GGA-PBE predicts that the indium gallium aluminum antimonide In₂GaAlSb₄ (Cm, #8) has a bulk modulus of 41 GPa. PET-OMat-S (machine-learned potential) gives intermetallic Ag₃CuSn₂ (Immm, #71) a bulk modulus of 71 GPa. Experiment gives C (Fd-3m) a bulk modulus of 443 GPa (diamond, polycrystal, CVD diamond). Tersoff (force field) gives diamond (carbon) a bulk modulus of 446 GPa. Stillinger-Weber (force field) gives Cd₄SSeTe₂ (Cm, #8) a bulk modulus of 48 GPa. In the lab, GaSb (F-43m) shows a bulk modulus of 56.3 GPa (zincblende). GGA-PBEsol predicts that zinc-blende gallium antimonide (F-43m, #216) has a bulk modulus of 50 GPa. Experimentally, MgSiO3 (akimotoite) has a bulk modulus of 212 GPa (adiabatic). rigid-ion Morse (force field) gives magnesium metasilicate (MgSiO₃) (R32, #155) a bulk modulus of 215 GPa. PET-OMat-S+D3(BJ) (machine-learned potential) gives Bi₄GeSnTe₈ (Cm, #8) a bulk modulus of 43 GPa. GGA-PBE gives GaB3P4 (P-43m) a bulk modulus of 131 GPa.